Simulation summary

Compound & Space group & Theory & Mean distance between the vanadium site and the 12 closest atoms [Å] \\
\hline
VAl intermetallic & P21/m & r²SCAN & 2.717 \\